Compound & System & Method & Remark & Closest C(ads)–Mo(surf) contact [angstrom] & Maximum C-C bond length within the adsorbate [angstrom] \\
\hline
cyclo[C(CCH)CHCHCHCHCH] adsorbed on Mo(110) precovered with 10.7 O per nm² & lateral cell area: 1.12 nm² & rev-vdW-DF2 & the layer rearranges into a higher form than its reference, and a lower one may exist; the layer has a lower arrangement that the search missed & 2.11 & 1.47 \\